Computed values

Pb2SnHfO6 (P4/mmm); DFT (PBE) (remark: doubtful); mh* (harmonic average over directions): 1.562 m_0
OsSb2 (Pnnm); optB88-vdW; mh* (harmonic average over directions): 0.501 m_0
YZnGaO4 (R3m), -0.8% biaxial strain parallel to (10-10); DFT (PBE) (remark: doubtful); mh* (harmonic average over directions): 1.649 m_0
AsI3 (R-3), at 1.5 GPa; r2SCAN meta-GGA; mh* (harmonic average over directions): 0.831 m_0
ScInN2 (C2/m); DFT (PBEsol); mh* (harmonic average over directions): 0.519 m_0
WMoTe4 (P-3m1), -1.5% biaxial strain in the (0001) plane; rev-vdW-DF2; mh* (harmonic average over directions): 0.591 m_0; energy difference ΔE with respect to the unstrained lattice: 5.767 meV per atom; ⟨σ∥⟩ (tension positive): -2.420 GPa
MgZnO2 (P3m1), uniaxial ε_[0001] = +1.5%, ε⊥ = 0; PBE+D3; mh* (harmonic average over directions): 1.031 m_0
In4GaAl2P7 (R3m), pressurized to 0.5 GPa; DFT (PBEsol); mh* (harmonic average over directions): 0.227 m_0
α-SeBr; rev-vdW-DF2 (remark: doubtful); mh* (harmonic average over directions): 1.347 m_0
ZnHfO3 (R3c), +2% (11-20) biaxial strain, out-of-plane dimension fixed; DFT (PBEsol) (remark: doubtful: a control may not isolate what it is meant to, or may not be quite as described); mh* (harmonic average over directions): 1.427 m_0
ScIn2N3 (P3m1); DFT (PBEsol) (remark: doubtful); mh* (harmonic average over directions): 0.710 m_0
W3MoS5Se3 (Pm), pressurized to 8 GPa; GFN1-xTB (tight binding); mh* (harmonic average over directions): 0.531 m_0
24R-SiC (R3m), +1% biaxial strain in the (0001) plane; GFN1-xTB (tight binding); mh* (harmonic average over directions): 0.880 m_0; energy difference ΔE with respect to the unstrained lattice: 3.403 meV per atom; ⟨σ∥⟩ (tension positive): 4.761 GPa; vs measured: unstrained SiC (4H, P63mc): hole mass = 1 m_e (300 K)
Cu2InAlO4 (C2/m), +0.5% biaxial strain parallel to (001); r2SCAN meta-GGA (remark: doubtful); mh* (harmonic average over directions): 2.890 m_0
Sr2ZrTiO6 (Pmm2); LAK (remark: doubtful); mh* (harmonic average over directions): 1.455 m_0
Ta3NbO10 (Pmm2), +4.5% strain applied along the [001] axis; SCAN; mh* (harmonic average over directions): 1.864 m_0
FeAsS (P21/c), -1.5% biaxial strain in the (100) plane; DFT-LDA (remark: doubtful); mh* (harmonic average over directions): 0.890 m_0; energy difference ΔE with respect to the unstrained lattice: 9.214 meV per atom; ⟨σ∥⟩ (tension positive): -7.336 GPa
LaBiAl2O6 (P4/mmm); r2SCAN meta-GGA (remark: doubtful); mh* (harmonic average over directions): 1.227 m_0
ZrTi5N4O6 (Cm), -1% biaxial strain in the (001) plane; DFT (PBE); mh* (harmonic average over directions): 0.900 m_0; energy difference ΔE with respect to the unstrained lattice: 3.166 meV per atom; ⟨σ∥⟩ (tension positive): -3.879 GPa
CdZn4S5 (R3m), +1% strain applied along the [0001] axis; DFT (PBEsol); mh* (harmonic average over directions): 0.516 m_0; energy difference ΔE with respect to the unstrained lattice: 0.633 meV per atom; axial stress under uniaxial loading (tensile positive): 1.144 GPa
AgLiTa2O6 (Cmmm); DFT-LDA; mh* (harmonic average over directions): 0.872 m_0
CuAu-ordered GaAlN2; MS2; mh* (harmonic average over directions): 0.500 m_0
Al2TaPO8 (P2); DFT (PBE); mh* (harmonic average over directions): 1.743 m_0
Sn9Si3O16 (C222), +3% (001) biaxial strain, out-of-plane dimension fixed; r2SCAN meta-GGA (remark: doubtful); mh* (harmonic average over directions): 3.299 m_0